DFT results

1. DB_Ge (Ge2O back-bond configuration) with added Cl near the Al2O3/Ge(001) interface, at a depth of 0.2 Å in Ge, measured from interface 2 between its lower (001) face and Al2O3: HISS (remark: one site in one model; one charge is only metastable; a lower structure may be missing; the same calculation in HSE06 missed its lab check) trap energy E_T − E_V for the 0/-1 transition, referenced to the Ge valence band 1.21 eV, trap energy E_T − E_V for the 0/-2 transition, referenced to the Ge valence band 1.09 eV, trap energy E_T − E_V for the -1/-2 transition, referenced to the Ge valence band 0.97 eV
2. clean (-111)-oriented monoclinic HfO2 surface, F atom (bonded to C; one of 3 alike) of intact adsorbed CF3COOH, coverage = 0.76/nm2: PBEsol ΔSCF on r2SCAN+rVV10 geometries (remark: its lab check passed, but had no case like this; at best metastable, as a reacted form is lower; a bond of the surface opens) BE(F 1s) relative to E_vac of the surface prior to adsorption (single-line experimental calibration) 692.86 eV
3. bare GaN (10-10) substrate, O atom (bonded to C) of intact adsorbed CoCp(CO)2, coverage = 1.01/nm2: HSE06 ΔSCF on r2SCAN+rVV10 geometries (remark: its lab check passed, but had no case like this) BE(O 1s) relative to E_vac of the surface prior to adsorption (single-line experimental calibration) 538.36 eV
4. formation of [Ce(C6H12NO4)(H2O)4]²⁺ and 4 H2O from [Ce(H2O)8]³⁺ and C6H12NO4⁻ in aqueous solution, ligand, in any protonation state: bicinate: r2SCAN-D4/SMD//B3LYP-D4 with no outer waters (remark: the same calculation in ωB97M-V/SMD missed its lab check; the method's mean absolute error on like measurements is 10.1 log units; Ce's f orbital was held fixed, which can move it by several kJ/mol) log10 K_assoc at T = 25 °C 12.6
5. Ta on Ru's site in amorphous Ru50Ta50, mean over sites: PBEsol on r2SCAN geometries (remark: not checked against measurements; a learned potential made the glass; only 1 site gave a value; sites were chosen for an easy hop of the host's atom) impurity–vacancy binding energy with a neighboring V_Ru (positive values mean attraction) -0.02 eV
6. bare Co(0001), N atom (bonded to N and C, and to 2 Co of the surface) of intact adsorbed benzotriazole, coverage 1.19 per nm²: r2SCAN on r2SCAN+rVV10 geometries ground-state Bader charge of N -0.74 e, Bader charge on N in the core-hole state, including the charge of the hole -0.87 e, adsorbate Bader electron gain in the core-hole state (overstates charge transfer) 0.90
7. reaction TiCpCl3* → Ti(cyclo[CCHCHCHCH])Cl3* + H* on Al-terminated Al3Ti(110) precovered with 7.1 CH3 per nm², 1.4 nm² of surface per periodic cell: rev-vdW-DF2 (remark: the layer has a lower arrangement that the search missed; the search may have missed a lower arrangement of the layer; the layer is metastable) TS C···H distance (bond cleavage) 1.37 Å, modulus of the imaginary harmonic frequency of the transition structure on a rigid slab 973 cm⁻¹, ZPE correction to the forward barrier -0.22 eV
8. bare Ta(110) facet, reaction Cl* + H* → HCl (ligand's removal by adsorbed hydrogen; following HCl → Cl* + H*), cell cross-section 1.23 nm² parallel to the surface: r2SCAN+rVV10 (remark: not checked against measurements) overall reaction energy, products separated 3.97 eV